Relaxed structures from a DFT study of a Mo vacancy near the interface of amorphous SiO2 on monolayer MoS2

They can include metastable forms and reference structures, such as a clean host or a free molecule. Learned potentials proposed many of the starting structures, and made any amorphous part.

A periodic cell (H8Mo15O86S32Si41, charge +1, net moment 1 μB), relaxed in r2SCAN+rVV10:
182
Lattice="12.6898 0 0 0 10.9897 0 0 0 22.2049" pbc="T T T"
S 10.363 0.023 1.536
S 2.413 2.721 1.54
S 8.77 2.768 1.545
S 11.961 2.772 1.535
S 10.34 5.533 1.55
S 8.782 8.285 1.542
S 0.856 10.964 1.547
S 7.183 0.039 1.55
S 5.576 2.789 1.569
S 0.817 5.51 1.582
S 4.073 5.522 1.61
S 7.211 5.523 1.574
S 2.454 8.192 1.643
S 5.611 8.268 1.583
S 11.945 8.255 1.568
S 4.001 10.982 1.555
Mo 0.858 1.82 3.086
Mo 3.99 1.833 3.107
Mo 7.181 1.868 3.113
Mo 10.366 1.856 3.097
Mo 5.609 4.644 3.132
Mo 8.789 4.59 3.115
Mo 11.938 4.637 3.088
Mo 7.222 7.367 3.112
Mo 10.348 7.362 3.114
Mo 2.432 10.072 3.139
Mo 5.612 10.117 3.118
Mo 8.774 10.105 3.101
Mo 11.94 10.1 3.107
Mo 0.808 7.311 3.159
Mo 4.078 7.311 3.191
S 10.35 0.027 4.649
S 2.42 2.839 4.556
S 11.971 2.788 4.625
S 0.84 0.017 4.676
S 4.01 0.025 4.679
S 7.197 0.042 4.672
S 5.575 2.782 4.669
S 8.785 2.761 4.675
S 0.779 5.53 4.689
S 7.231 5.532 4.677
S 10.353 5.526 4.665
S 2.43 8.23 4.712
S 5.669 8.302 4.679
S 8.781 8.286 4.675
S 11.914 8.285 4.682
S 4.143 5.581 4.767
O 11.155 1.383 7.1
H 4.498 8.512 7.341
O 4.556 9.47 7.384
H 10.763 0.6 7.502
H 11.99 6.84 7.57
O 10.978 3.981 7.652
H 10.208 8.32 7.698
O 9.651 9.119 7.692
O 11.075 6.665 7.814
O 0.637 2.75 7.902
Si 11.698 2.585 8.041
O 7.16 9.833 7.965
Si 5.628 10.071 8.452
O 5.263 0.643 8.609
Si 10.838 5.267 8.644
Si 8.389 9.067 8.709
O 3.096 2.135 8.825
O 7.99 7.548 9.092
Si 1.548 2.329 9.196
O 9.327 5.308 9.195
O 5.514 3.103 9.408
Si 4.558 1.812 9.469
O 6.613 5.387 9.46
O 11.383 2.244 9.608
O 0.909 0.909 9.731
O 12.002 5.117 9.751
Si 8.027 6.099 9.78
O 5.538 9.312 9.869
O 8.722 9.823 10.091
O 4.046 5.09 10.223
Si 5.536 4.477 10.254
Si 12.131 1.058 10.438
O 1.316 3.451 10.359
O 1.653 6.048 10.418
O 11.179 10.74 10.377
O 3.727 7.611 10.635
Si 0.589 4.86 10.705
O 4.408 1.492 11.046
Si 3.149 6.169 11.014
Si 9.683 10.687 11.026
O 9.106 1.22 11.113
Si 4.529 8.919 11.057
O 3.444 10.096 11.286
O 8.12 6.054 11.394
O 5.868 4.337 11.839
O 12.426 1.458 11.979
O 10.564 5.949 11.983
Si 3.736 0.476 12.107
O 9.137 3.643 12.173
O 0.191 4.977 12.285
O 6.974 2.113 12.395
Si 8.598 2.124 12.362
Si 9.146 5.265 12.358
O 5.437 8.712 12.385
O 0.727 10.062 12.484
O 9.717 10.069 12.528
O 2.357 1.129 12.626
O 3.142 5.954 12.627
O 12.523 7.593 12.729
Si 0.83 0.653 12.865
Si 11.885 6.117 12.9
Si 6.056 3.278 13.041
O 4.768 0.073 13.294
Si 0.689 8.758 13.438
Si 5.77 9.807 13.545
O 7.296 10.305 13.513
O 9.061 1.312 13.707
O 4.65 2.766 13.673
O 2.213 8.216 13.655
Si 8.849 10.679 13.773
O 8.87 5.581 13.908
Si 2.777 6.731 14.002
O 6.87 3.896 14.31
O 0.445 0.864 14.41
O 11.407 5.984 14.446
O 1.587 6 14.855
O 4.129 6.828 14.902
O 0.057 9.262 14.859
O 5.509 9.112 14.968
Si 9.901 6.027 15.065
Si 4.049 2.837 15.184
O 2.795 3.821 15.174
O 9.358 10.068 15.162
O 9.319 7.459 15.535
Si 0.274 10.717 15.553
O 3.567 1.387 15.701
Si 4.798 7.957 15.844
Si 6.75 3.672 15.912
Si 1.786 4.807 15.942
O 5.172 3.432 16.205
O 9.916 4.985 16.301
Si 9.242 8.894 16.262
O 7.575 2.346 16.382
O 0.49 3.938 16.428
O 1.633 10.69 16.421
O 11.757 0.2 16.475
O 3.641 8.664 16.732
O 7.355 4.909 16.778
Si 2.669 0.832 16.925
O 5.917 7.39 16.893
O 7.854 9.133 17.094
O 10.517 8.911 17.242
O 2.436 5.433 17.298
O 9.595 1.115 17.543
Si 8.83 4.899 17.498
O 1.874 2.041 17.641
Si 11.15 0.832 17.822
Si 8.344 2.086 17.798
Si 0.599 3.043 17.804
Si 6.661 8.405 17.941
O 3.633 0.082 17.982
Si 3.844 9.471 18.124
O 11.962 2.198 18.165
O 8.925 3.515 18.33
O 9.142 6.134 18.471
O 5.435 9.33 18.527
H 6.739 0.795 18.709
Si 11.134 9.098 18.72
O 12.653 8.526 18.756
O 7.337 1.516 18.928
Si 2.106 5.245 18.889
O 0.968 4.073 19.001
O 11.234 10.704 19.01
O 2.715 8.902 19.135
H 4.022 4.197 19.338
O 7.393 7.812 19.259
O 1.534 6.594 19.54
Si 8.872 7.229 19.628
Si 1.317 8.19 19.592
O 3.455 4.877 19.707
O 10.086 8.315 19.702
O 8.821 6.563 21.105
O 0.987 8.698 21.099
H 8.105 5.94 21.262
H 1.73 8.677 21.71

A periodic cell (H8Mo15O86S32Si41, charge +1, net moment 1 μB), relaxed in r2SCAN+rVV10:
182
Lattice="12.6898 0 0 0 10.9897 0 0 0 22.2049" pbc="T T T"
S 11.888 2.778 1.521
S 0.799 10.984 1.545
S 3.964 0.004 1.575
S 7.116 0.043 1.588
S 10.284 0.037 1.554
S 5.547 2.797 1.605
S 8.696 2.78 1.563
S 7.121 5.53 1.595
S 0.674 5.574 1.573
S 10.231 5.554 1.552
S 5.556 8.285 1.607
S 8.699 8.297 1.557
S 11.863 8.283 1.573
S 3.995 5.571 1.66
S 2.386 8.227 1.683
S 2.396 3.072 2.039
Mo 0.686 1.772 3.107
Mo 10.296 1.883 3.106
Mo 8.715 4.603 3.131
Mo 11.847 4.677 3.058
Mo 7.153 7.373 3.14
Mo 10.266 7.381 3.122
Mo 8.707 10.109 3.124
Mo 11.872 10.12 3.115
Mo 4.064 1.772 3.158
Mo 7.138 1.875 3.154
Mo 5.576 4.639 3.201
Mo 4.031 7.335 3.201
Mo 0.706 7.365 3.189
Mo 2.375 10.129 3.166
Mo 5.55 10.108 3.163
S 2.352 3.184 4.112
S 11.897 2.819 4.631
S 0.766 0.032 4.708
S 3.959 0.021 4.745
S 7.147 0.037 4.706
S 10.282 0.048 4.657
S 5.556 2.78 4.741
S 8.738 2.78 4.7
S 7.19 5.545 4.715
S 10.292 5.543 4.669
S 0.662 5.619 4.705
S 2.362 8.257 4.72
S 5.606 8.289 4.723
S 8.715 8.293 4.699
S 11.817 8.326 4.695
S 4.1 5.578 4.788
O 11.209 1.377 7.092
H 11.97 6.789 7.438
H 4.514 8.505 7.385
O 4.566 9.463 7.429
H 10.788 0.604 7.486
O 11.002 3.98 7.646
H 10.234 8.332 7.692
O 9.677 9.129 7.689
O 11.081 6.661 7.786
O 0.669 2.759 7.893
Si 11.73 2.588 8.034
O 7.181 9.836 7.97
Si 5.655 10.077 8.471
O 5.289 0.652 8.61
Si 10.861 5.271 8.633
Si 8.416 9.074 8.708
O 3.123 2.147 8.818
O 8.02 7.554 9.091
Si 1.576 2.341 9.193
O 9.354 5.313 9.196
O 5.539 3.111 9.408
Si 4.583 1.821 9.468
O 6.64 5.394 9.456
O 11.411 2.25 9.6
O 0.938 0.922 9.728
O 12.029 5.13 9.736
Si 8.054 6.105 9.778
O 5.583 9.34 9.901
O 8.752 9.83 10.089
O 4.072 5.101 10.216
O 1.343 3.467 10.35
Si 5.561 4.487 10.251
Si 12.158 1.067 10.435
O 1.681 6.064 10.409
O 11.207 10.749 10.381
O 3.762 7.623 10.623
Si 0.615 4.877 10.694
O 4.424 1.502 11.043
Si 3.176 6.184 11.004
Si 9.71 10.695 11.026
O 9.132 1.229 11.11
Si 4.556 8.93 11.069
O 3.465 10.103 11.292
O 8.142 6.06 11.392
O 5.89 4.348 11.836
O 12.453 1.475 11.974
O 10.587 5.957 11.978
Si 3.758 0.486 12.108
O 9.162 3.65 12.172
O 0.216 4.993 12.273
O 6.996 2.123 12.388
Si 8.62 2.132 12.359
Si 9.17 5.273 12.356
O 5.447 8.713 12.406
O 0.747 10.077 12.48
O 9.738 10.078 12.529
O 2.38 1.139 12.631
O 3.168 5.972 12.618
O 12.542 7.607 12.722
Si 0.852 0.667 12.864
Si 11.909 6.129 12.893
Si 6.08 3.288 13.037
O 4.794 0.088 13.293
Si 0.707 8.771 13.432
O 7.316 10.307 13.519
Si 5.787 9.818 13.556
O 9.079 1.321 13.705
O 4.676 2.776 13.67
O 2.231 8.229 13.65
Si 8.869 10.687 13.774
O 8.896 5.59 13.906
Si 2.799 6.744 13.994
O 6.896 3.905 14.305
O 0.459 0.876 14.407
O 11.432 5.996 14.439
O 1.609 6.006 14.842
O 4.149 6.843 14.898
O 0.075 9.273 14.854
O 5.517 9.135 14.984
Si 9.928 6.04 15.062
Si 4.075 2.849 15.181
O 2.817 3.827 15.168
O 9.382 10.081 15.163
O 9.345 7.472 15.53
Si 0.295 10.727 15.549
O 3.598 1.398 15.702
Si 4.812 7.967 15.849
Si 6.776 3.685 15.908
Si 1.807 4.816 15.931
O 5.196 3.45 16.2
O 9.944 5.001 16.3
Si 9.263 8.905 16.261
O 7.598 2.358 16.379
O 0.511 3.947 16.42
O 1.661 10.698 16.406
O 11.783 0.207 16.478
O 3.651 8.661 16.743
O 7.382 4.922 16.773
Si 2.693 0.839 16.919
O 5.935 7.398 16.892
O 7.873 9.141 17.09
O 10.536 8.922 17.244
O 2.458 5.444 17.286
O 9.618 1.125 17.54
Si 8.856 4.912 17.496
O 1.893 2.047 17.632
Si 11.172 0.842 17.822
Si 8.367 2.098 17.794
Si 0.621 3.052 17.796
Si 6.679 8.415 17.938
O 3.651 0.089 17.98
Si 3.859 9.477 18.13
O 11.983 2.209 18.162
O 8.951 3.527 18.324
O 9.165 6.145 18.472
O 5.453 9.338 18.526
H 6.762 0.81 18.707
Si 11.155 9.108 18.721
O 12.675 8.54 18.754
O 7.36 1.53 18.925
Si 2.131 5.255 18.876
O 0.994 4.083 18.992
O 11.253 10.715 19.012
O 2.73 8.918 19.147
H 4.075 4.243 19.283
O 7.412 7.822 19.255
O 1.558 6.601 19.531
Si 8.891 7.241 19.629
Si 1.334 8.197 19.596
O 3.483 4.882 19.688
O 10.107 8.324 19.702
O 8.831 6.58 21.107
O 0.989 8.685 21.104
H 8.089 5.994 21.28
H 1.699 8.59 21.749

A periodic cell (H8Mo15O86S32Si41, charge +1, net moment 1 μB), relaxed in r2SCAN+rVV10:
182
Lattice="12.6898 0 0 0 10.9897 0 0 0 22.2049" pbc="T T T"
S 2.425 2.625 1.364
S 5.63 2.763 1.512
S 11.938 2.771 1.528
S 5.667 8.256 1.539
S 0.803 10.923 1.466
S 4.066 10.922 1.459
S 7.211 0.021 1.552
S 10.352 0.017 1.555
S 8.788 2.751 1.572
S 7.239 5.507 1.559
S 10.355 5.516 1.564
S 0.81 5.566 1.608
S 4.099 5.552 1.586
S 2.451 8.186 1.595
S 8.789 8.271 1.558
S 11.895 8.258 1.558
Mo 0.846 1.738 2.992
Mo 4.025 1.744 2.98
Mo 7.185 1.842 3.114
Mo 10.382 1.839 3.121
Mo 5.636 4.604 3.083
Mo 8.79 4.583 3.13
Mo 11.933 4.614 3.115
Mo 0.767 7.347 3.119
Mo 4.118 7.345 3.124
Mo 7.222 7.343 3.111
Mo 10.345 7.344 3.13
Mo 2.439 10.097 3.061
Mo 5.626 10.086 3.096
Mo 8.777 10.089 3.121
Mo 11.938 10.085 3.105
S 2.436 3.548 3.176
S 0.882 0.036 4.63
S 3.995 0.044 4.613
S 5.511 2.76 4.614
S 12.049 2.761 4.613
S 2.441 8.252 4.634
S 7.187 0.024 4.676
S 10.36 0.01 4.664
S 8.783 2.744 4.683
S 7.197 5.503 4.677
S 10.352 5.505 4.689
S 0.763 5.577 4.691
S 4.072 5.578 4.653
S 5.666 8.283 4.673
S 8.773 8.261 4.691
S 11.913 8.283 4.692
O 11.186 1.383 7.104
H 4.477 8.6 7.262
O 4.56 9.555 7.34
H 10.758 0.616 7.5
H 12.005 6.862 7.644
O 10.985 3.985 7.662
H 10.211 8.339 7.711
O 9.658 9.139 7.708
O 11.083 6.671 7.848
O 0.648 2.761 7.924
O 7.16 9.841 7.971
Si 11.708 2.589 8.05
Si 5.627 10.089 8.446
O 5.287 0.66 8.659
Si 10.837 5.265 8.662
Si 8.389 9.079 8.717
O 3.099 2.132 8.856
O 8.004 7.557 9.097
Si 1.55 2.328 9.22
O 9.321 5.304 9.202
O 5.508 3.13 9.424
Si 4.566 1.83 9.5
O 6.608 5.41 9.475
O 11.382 2.243 9.614
O 0.906 0.907 9.744
O 11.991 5.101 9.777
Si 8.029 6.109 9.787
O 5.502 9.275 9.829
O 8.707 9.837 10.102
O 4.045 5.122 10.239
Si 5.532 4.503 10.273
Si 12.125 1.057 10.447
O 1.314 3.444 10.389
O 1.637 6.042 10.437
O 11.171 10.741 10.386
Si 0.579 4.851 10.731
O 3.673 7.637 10.672
Si 3.129 6.18 11.035
Si 4.512 8.935 11.049
Si 9.675 10.697 11.036
O 9.104 1.232 11.123
O 4.419 1.53 11.082
O 3.454 10.135 11.273
O 8.123 6.065 11.401
O 5.861 4.356 11.858
O 12.418 1.457 11.988
O 10.565 5.966 11.998
Si 3.738 0.5 12.122
O 9.141 3.655 12.183
O 0.181 4.974 12.311
O 6.974 2.133 12.407
Si 8.598 2.138 12.372
Si 9.147 5.278 12.368
O 5.439 8.738 12.366
O 0.736 10.067 12.496
O 9.711 10.079 12.538
O 2.352 1.145 12.635
O 3.127 5.953 12.647
O 12.533 7.596 12.745
Si 0.829 0.66 12.873
Si 11.884 6.126 12.919
Si 6.052 3.292 13.056
O 4.755 0.078 13.315
Si 0.693 8.765 13.453
Si 5.767 9.815 13.543
O 7.289 10.324 13.514
O 9.059 1.325 13.717
O 4.649 2.774 13.691
O 2.216 8.224 13.677
Si 8.842 10.693 13.781
O 8.865 5.591 13.916
Si 2.772 6.735 14.022
O 6.864 3.908 14.327
O 0.445 0.872 14.419
O 11.4 6.001 14.463
O 1.581 6.009 14.878
O 4.127 6.825 14.918
O 0.054 9.272 14.871
O 5.519 9.099 14.958
Si 9.892 6.038 15.078
Si 4.046 2.845 15.201
O 2.794 3.832 15.193
O 9.345 10.077 15.17
O 9.303 7.467 15.549
Si 0.268 10.728 15.563
O 3.559 1.395 15.717
Si 4.802 7.96 15.849
Si 6.747 3.678 15.928
Si 1.782 4.814 15.961
O 5.17 3.435 16.224
O 9.908 4.993 16.311
Si 9.23 8.905 16.271
O 7.576 2.353 16.394
O 0.486 3.944 16.446
O 1.622 10.701 16.439
O 11.746 0.215 16.477
O 3.647 8.682 16.728
O 7.348 4.915 16.798
Si 2.662 0.839 16.941
O 5.915 7.397 16.905
O 7.846 9.147 17.107
O 10.51 8.924 17.244
O 2.432 5.438 17.319
Si 8.827 4.905 17.512
O 9.588 1.115 17.566
O 1.871 2.049 17.661
Si 11.146 0.837 17.833
Si 8.34 2.093 17.813
Si 0.594 3.048 17.821
O 3.626 0.088 17.998
Si 6.657 8.412 17.954
Si 3.839 9.475 18.129
O 11.956 2.203 18.178
O 8.926 3.521 18.342
O 9.14 6.139 18.484
O 5.428 9.333 18.541
H 6.732 0.806 18.723
O 12.65 8.52 18.741
Si 11.135 9.101 18.72
O 7.327 1.53 18.941
Si 2.1 5.247 18.909
O 0.96 4.078 19.021
O 11.244 10.705 19.016
O 2.708 8.895 19.131
H 4.046 4.239 19.311
O 7.392 7.819 19.27
O 1.529 6.594 19.565
Si 8.872 7.237 19.639
Si 1.307 8.191 19.591
O 3.449 4.869 19.724
O 10.087 8.322 19.705
O 8.829 6.577 21.117
O 0.961 8.714 21.088
H 8.117 5.955 21.288
H 1.677 8.635 21.728

A periodic cell (H8Mo15O86S32Si41, charge +2), relaxed in r2SCAN+rVV10:
182
Lattice="12.6898 0 0 0 10.9897 0 0 0 22.2049" pbc="T T T"
S 2.551 2.603 1.481
S 5.692 2.734 1.465
S 8.862 2.729 1.505
S 12.05 2.74 1.509
S 7.283 5.485 1.493
S 10.399 5.494 1.51
S 5.679 8.233 1.525
S 8.826 8.229 1.521
S 12.009 8.19 1.528
S 0.92 10.939 1.502
S 4.099 10.88 1.513
S 7.257 10.967 1.506
S 10.417 10.974 1.492
S 0.853 5.462 1.572
S 2.496 8.176 1.573
S 3.818 5.351 2.052
Mo 4.066 1.759 2.977
Mo 11.988 4.603 3.045
Mo 0.929 1.761 3.086
Mo 7.26 1.808 3.057
Mo 10.444 1.819 3.057
Mo 5.827 4.514 3.073
Mo 8.851 4.556 3.075
Mo 7.237 7.292 3.079
Mo 10.404 7.314 3.078
Mo 4.127 7.453 3.134
Mo 2.485 10.026 3.096
Mo 5.698 10.062 3.098
Mo 8.836 10.062 3.067
Mo 11.993 10.059 3.052
Mo 0.848 7.307 3.169
S 3.842 5.288 4.144
S 4.071 0.017 4.623
S 7.278 0.004 4.645
S 2.438 2.678 4.566
S 5.659 2.714 4.602
S 8.863 2.715 4.626
S 12.038 2.756 4.598
S 10.421 5.484 4.641
S 8.824 8.232 4.629
S 0.877 10.937 4.633
S 10.42 10.981 4.609
S 7.287 5.475 4.663
S 0.817 5.578 4.673
S 2.498 8.232 4.711
S 5.716 8.252 4.684
S 11.94 8.281 4.653
O 11.124 1.44 7.075
O 4.549 9.479 7.326
H 10.733 0.662 7.488
H 4.129 8.656 7.593
O 9.584 9.098 7.641
O 10.968 4.025 7.656
H 10.154 8.309 7.688
O 0.621 2.773 7.908
O 11.105 6.707 7.88
O 7.116 9.847 7.946
Si 11.68 2.622 8.046
H 12.015 7.01 7.967
Si 5.588 10.086 8.44
O 5.247 0.663 8.621
Si 10.819 5.292 8.678
Si 8.344 9.077 8.693
O 3.073 2.142 8.839
O 7.951 7.563 9.096
Si 1.524 2.337 9.209
O 9.293 5.325 9.185
O 5.483 3.125 9.426
Si 4.537 1.828 9.49
O 6.585 5.401 9.484
O 11.357 2.256 9.601
O 0.876 0.915 9.721
O 11.972 5.115 9.787
Si 7.999 6.116 9.793
O 5.457 9.289 9.826
O 8.695 9.851 10.056
Si 5.512 4.492 10.29
O 4.024 5.11 10.259
Si 12.101 1.066 10.437
O 1.287 3.449 10.378
O 1.622 6.044 10.439
O 11.144 10.754 10.364
Si 0.563 4.856 10.741
O 3.664 7.629 10.662
Si 9.648 10.704 11.015
O 9.071 1.237 11.11
O 4.392 1.507 11.065
Si 3.112 6.178 11.051
Si 4.486 8.933 11.061
O 3.416 10.121 11.287
O 8.11 6.073 11.404
O 5.85 4.349 11.872
O 12.398 1.46 11.978
O 10.55 5.962 12.004
Si 3.709 0.493 12.123
O 9.112 3.657 12.179
O 0.171 4.979 12.318
O 6.949 2.125 12.42
Si 8.573 2.137 12.369
Si 9.129 5.279 12.373
O 5.425 8.741 12.366
O 0.707 10.071 12.504
O 9.682 10.073 12.511
O 2.327 1.149 12.627
O 3.1 5.967 12.662
O 12.515 7.6 12.762
Si 0.804 0.665 12.873
Si 11.868 6.128 12.928
Si 6.035 3.288 13.076
O 4.734 0.082 13.312
Si 0.672 8.774 13.469
Si 5.752 9.823 13.542
O 7.273 10.331 13.507
O 9.053 1.319 13.705
O 4.623 2.793 13.713
O 2.197 8.236 13.693
Si 8.829 10.688 13.767
O 8.848 5.594 13.921
Si 2.755 6.749 14.042
O 6.86 3.891 14.344
O 0.427 0.886 14.419
O 11.386 5.995 14.471
O 1.57 6.03 14.913
O 4.118 6.835 14.926
O 0.037 9.29 14.886
O 5.514 9.107 14.959
Si 9.879 6.032 15.082
Si 4.037 2.858 15.232
O 9.339 10.066 15.153
O 2.819 3.886 15.276
O 9.297 7.458 15.569
Si 0.242 10.752 15.571
O 3.514 1.412 15.724
Si 6.753 3.66 15.945
Si 4.799 7.97 15.852
Si 1.777 4.857 16.017
O 5.184 3.396 16.256
O 9.898 4.979 16.31
Si 9.225 8.907 16.267
O 7.604 2.349 16.419
O 11.712 0.248 16.475
O 0.491 3.965 16.492
O 1.581 10.733 16.473
O 3.642 8.696 16.727
O 7.34 4.908 16.811
O 5.912 7.411 16.913
Si 2.639 0.859 16.964
O 7.846 9.157 17.111
O 10.508 8.937 17.243
O 2.381 5.512 17.388
Si 8.821 4.904 17.512
O 9.583 1.109 17.654
O 1.875 2.072 17.714
Si 11.152 0.845 17.857
Si 8.339 2.103 17.853
Si 0.594 3.066 17.863
O 3.613 0.098 18.007
Si 6.654 8.429 17.959
Si 3.833 9.486 18.127
O 11.96 2.209 18.214
O 8.925 3.537 18.375
O 9.14 6.15 18.474
O 5.42 9.341 18.552
H 6.685 0.867 18.739
Si 11.143 9.096 18.711
O 12.654 8.494 18.75
O 7.304 1.563 18.976
Si 2.073 5.274 18.975
O 11.295 10.695 19.027
O 0.94 4.098 19.073
O 2.69 8.904 19.123
H 4.027 4.268 19.326
O 7.399 7.844 19.281
Si 8.877 7.247 19.623
Si 1.311 8.197 19.622
O 1.518 6.603 19.701
O 10.085 8.34 19.711
O 3.434 4.88 19.77
H 8.483 5.635 21.062
O 8.838 6.528 21.089
O 1.033 8.728 21.149
H 0.885 9.677 21.209

A periodic cell (H8Mo15O86S32Si41, charge +2), relaxed in r2SCAN+rVV10:
182
Lattice="12.6898 0 0 0 10.9897 0 0 0 22.2049" pbc="T T T"
S 10.3 0.003 1.516
S 5.636 2.732 1.521
S 8.747 2.761 1.529
S 11.909 2.76 1.468
S 7.154 5.486 1.541
S 10.254 5.532 1.509
S 0.674 5.585 1.527
S 8.709 8.246 1.542
S 11.884 8.25 1.541
S 0.815 10.939 1.497
S 7.162 -0.001 1.553
S 2.41 8.25 1.621
S 5.591 8.263 1.554
S 4.02 10.986 1.553
S 2.406 2.933 2.014
S 3.717 5.422 2.202
Mo 11.867 4.66 3.004
Mo 0.67 1.702 3.064
Mo 4.162 1.765 3.125
Mo 7.195 1.831 3.113
Mo 10.33 1.855 3.066
Mo 5.725 4.484 3.143
Mo 8.755 4.586 3.104
Mo 7.14 7.31 3.117
Mo 10.292 7.341 3.093
Mo 2.398 10.121 3.134
Mo 5.594 10.075 3.138
Mo 8.738 10.072 3.097
Mo 11.887 10.097 3.08
Mo 0.726 7.381 3.172
Mo 4.061 7.54 3.194
S 2.345 3.01 4.104
S 3.846 5.429 4.281
S 10.306 0.024 4.628
S 11.922 2.802 4.593
S 10.339 5.511 4.647
S 4.012 0.017 4.713
S 7.198 0.005 4.681
S 5.654 2.712 4.737
S 8.788 2.75 4.664
S 7.203 5.484 4.71
S 0.698 5.628 4.651
S 8.73 8.242 4.663
S 2.38 8.298 4.729
S 5.653 8.288 4.746
S 11.824 8.315 4.668
S 0.774 10.988 4.684
O 11.203 1.431 7.054
O 4.54 9.43 7.412
H 10.776 0.669 7.461
O 11.012 4.022 7.64
O 9.613 9.086 7.618
H 10.184 8.298 7.665
H 4.207 8.566 7.673
O 0.673 2.78 7.888
O 11.138 6.705 7.864
H 12.049 7.006 7.937
O 7.138 9.822 7.934
Si 11.731 2.623 8.028
Si 5.622 10.071 8.461
O 5.278 0.652 8.596
Si 10.861 5.289 8.663
Si 8.378 9.064 8.676
O 3.117 2.146 8.816
O 7.991 7.551 9.088
Si 1.57 2.341 9.195
O 9.337 5.316 9.176
O 5.53 3.109 9.418
Si 4.577 1.816 9.472
O 6.627 5.388 9.471
O 11.401 2.256 9.58
O 0.919 0.919 9.703
O 12.019 5.118 9.767
Si 8.041 6.104 9.783
O 5.541 9.324 9.88
O 8.738 9.848 10.031
O 4.064 5.093 10.238
Si 5.555 4.479 10.277
O 11.185 10.754 10.347
Si 12.142 1.066 10.419
O 1.332 3.453 10.362
O 1.671 6.049 10.416
O 3.739 7.616 10.624
Si 0.61 4.862 10.722
O 4.419 1.486 11.042
Si 3.164 6.175 11.025
Si 9.686 10.7 10.994
O 9.107 1.231 11.089
Si 4.534 8.923 11.072
O 3.446 10.097 11.292
O 8.148 6.062 11.394
O 5.887 4.343 11.86
O 12.438 1.463 11.959
O 10.589 5.946 11.989
Si 3.742 0.48 12.111
O 9.148 3.646 12.163
O 0.218 4.984 12.299
O 6.983 2.116 12.4
Si 8.607 2.127 12.351
Si 9.168 5.266 12.362
O 5.441 8.714 12.396
O 0.736 10.07 12.484
O 9.712 10.066 12.489
O 2.363 1.141 12.616
O 3.148 5.972 12.636
O 12.543 7.6 12.739
Si 0.837 0.662 12.857
Si 11.906 6.124 12.912
Si 6.074 3.28 13.063
O 4.774 0.081 13.297
Si 0.702 8.771 13.448
Si 5.781 9.817 13.55
O 7.306 10.312 13.502
O 9.084 1.308 13.685
O 4.663 2.786 13.7
O 2.227 8.231 13.669
Si 8.863 10.677 13.748
O 8.892 5.578 13.912
Si 2.792 6.747 14.018
O 6.902 3.881 14.329
O 0.455 0.882 14.402
O 11.427 5.992 14.456
O 1.609 6.018 14.884
O 4.152 6.838 14.906
O 0.07 9.284 14.866
O 5.528 9.127 14.977
Si 9.921 6.027 15.072
O 9.381 10.06 15.132
Si 4.08 2.851 15.22
O 2.859 3.876 15.261
O 9.331 7.453 15.548
Si 0.278 10.744 15.552
O 3.561 1.404 15.714
Si 4.821 7.966 15.847
Si 6.798 3.651 15.931
Si 1.813 4.848 15.993
O 5.227 3.393 16.241
Si 9.258 8.902 16.247
O 9.945 4.984 16.307
O 7.645 2.338 16.401
O 1.623 10.724 16.444
O 11.752 0.236 16.462
O 0.527 3.955 16.468
O 3.659 8.671 16.733
O 7.387 4.897 16.798
Si 2.677 0.849 16.947
O 5.942 7.401 16.897
O 7.875 9.153 17.084
O 10.538 8.93 17.226
O 2.413 5.508 17.363
Si 8.866 4.895 17.508
O 9.619 1.089 17.64
O 1.908 2.061 17.692
Si 11.189 0.832 17.843
Si 8.379 2.09 17.835
Si 0.627 3.057 17.84
Si 6.686 8.423 17.936
O 3.641 0.085 17.995
Si 3.861 9.474 18.125
O 11.995 2.199 18.196
O 8.973 3.519 18.354
O 9.174 6.133 18.481
O 5.452 9.333 18.534
H 6.721 0.858 18.721
O 0.005 8.483 18.717
Si 11.182 9.081 18.69
Si 2.109 5.265 18.95
O 7.339 1.555 18.956
O 0.975 4.09 19.048
O 11.337 10.681 19.013
O 2.724 8.898 19.132
H 4.073 4.271 19.278
O 7.434 7.838 19.253
Si 8.909 7.246 19.616
Si 1.34 8.185 19.608
O 3.471 4.862 19.739
O 1.558 6.592 19.683
O 10.134 8.321 19.694
O 8.848 6.581 21.102
O 1.027 8.704 21.133
H 8.22 5.858 21.184
H 0.759 9.627 21.179
